We ran r²SCAN+rVV10 on CoCp2 adsorbed on α-quartz SiO2(0001) with 9.7 geminal silanols per nm² (coverage 0.70 per nm², intact) and found that its net QTAIM charge of the adsorbate is 0.04 e, its adsorption-induced vacuum level shift is -0.42 eV and its magnitude of the net Hirshfeld spin moment on the adsorbate is 0.97 Bohr magnetons.
We ran r²SCAN+rVV10 on SiH₃(NiPr₂) on Si(100)(2×1) with a single NH₂ and a single H on each dimer, the NH₂ groups aligned on one side of the row (coverage 0.85 per nm², intact) and found that its net QTAIM charge of the adsorbate is -0.01 e and its adsorption-induced vacuum level shift is -0.18 eV.
When SiMe4 adsorbed on AlN(0001), with NH2 on three in four of the top Al atoms and NH3 on the rest (coverage 1.00 per nm², intact) is calculated with r²SCAN+rVV10 (remark: the slab has an unscreened polarization field), the net QTAIM charge of the adsorbate is -0.01 e and the adsorption-induced vacuum level shift is 0.25 eV.
When CCH₂CH₂C* on O-precovered Ir(211), 3.7 O nm⁻² (1.09 nm² cell) is calculated with rev-vdW-DF2, the net atoms-in-molecules (AIM) charge of the adsorbate is -0.36 e, the ΔΦ_ads is -0.57 eV and the ω_max of the adsorbate (harmonic) is 2992 1/cm.